With r2SCAN+rVV10, we obtain for the (0001) surface of KMg3Sn2Sb3O15 [P-3] a semilocal ionisation energy of 3.71 eV and a semilocal electron affinity of 0.47 eV.